Fe5 V3 Zn2 (I4/mmm, #139)
functional: DFT-r2SCAN
E_form: 0.1 eV atom⁻¹

C8 Cu1 (Pmmm, #47)
functional: r²SCAN+rVV10
E_form: 0.3 eV atom⁻¹

Mn3Ru4Ir9 (R-3m)
functional: DFT-r2SCAN
E_form: -0.2 eV atom⁻¹

Bi2O3 (bismuth(III) oxide) (Pnnm, #58), spin-paired calculation
functional: DFT-r2SCAN
E_form: -1.2 eV atom⁻¹
observed: Bi2O3 (P21/c): formation enthalpy = -573.9 kJ/mol

Mg3 N3 Y1 (R-3m, #166)
functional: DFT-r2SCAN
E_form: -0.9 eV atom⁻¹

Al1 O7 Ta1 W1 (P63mc, #186)
functional: r²SCAN+rVV10
E_form: -2.8 eV atom⁻¹

H6 O6 Pb1 Zn1 (R-3, #148)
functional: r²SCAN+rVV10
E_form: -1.2 eV atom⁻¹

Nb4 O17 Tc2 (P321, #150)
functional: DFT-r2SCAN
E_form: -2.3 eV atom⁻¹